1. MgZrF6 (space group Fm-3m), ion: Mg, by: vacancy, directions: 1: a learned potential (on structures that it relaxed and DFT didn't) activation energy for magnesium migration by the vacancy mechanism along the most favourable path, from a machine-learned interatomic potential 2.05 eV